Task: estimate the r2SCAN meta-GGA result for Pd3Zn2Al2 (R-3m).
Answer: electronic density of states near the Fermi level (within about 0.2 eV) 0.242 states/eV per atom